First-principles data

hydroxylated monoclinic HfO2(-111), with 2.3 terminal OH, 2.3 bridging OH and 2.3 H2O per nm², Mo atom (bonded to 6 F, and to 2 O of the surface) of intact adsorbed MoF6, coverage 0.76 per nm²; r2SCAN+rVV10 (remark: a bond of the surface opens); shortest Mo–F bond: 1.85 Å; length of the longest molybdenum–fluorine bond: 2.15 Å; shortest adsorbate–surface Mo–O distance: 1.91 Å; longest Mo–O(surf) bond length: 2.08 Å; height above the topmost non-hydrogen atom of the adsorbate-free surface: 0.4 Å